HfTiSiGe (No. 47)
functional: r²SCAN
DOS within ~0.4 eV of EF: 0.497 states/eV per atom

PbSnSSe (No. 160), (11-20) surface, 8.5 Å film
functional: GGA-PBE
electron affinity: 3.48 eV

LaZnPO (No. 129), Al atom occupying a Zn lattice site, under -2.4% of biaxial strain in the (001) plane (on the ordered crystal's own axes), 1 in 8
functional: SevenNet-l3i5 (machine-learned potential)
substitutional energy: -0.06 eV

CdB4Sn (No. 47), neutral Sn on the Cd site, 24-atom cell
functional: r²SCAN
DOS within ~0.4 eV of EF: 0.259 states/eV per atom

AlSb (No. 156), neutral vacancy on the Sb sublattice, under +1% of biaxial strain in the (0001) plane, 36-atom cell, Al-rich
functional: GGA-PBE
defect formation enthalpy ΔHf: 3.17 eV

TiSi, (010) film, about 10 Å thick, with Zr for the outermost Ti
functional: GGA-PBE
work function: 3.23 eV

GeSi9 (No. 119), Ga atom occupying a Si lattice site (site 4 of 5), 11.1% Ga
functional: GFN1-xTB (tight binding)
calculated occupied-unoccupied gap: 0.000 eV

cubic BaF2, neutral vacancy on the Ba sublattice, 24-atom cell, Ba-rich
functional: GGA-PBEsol
remark: doubtful: it includes the strain energy of another functional's geometry
defect formation enthalpy ΔHf: 13.37 eV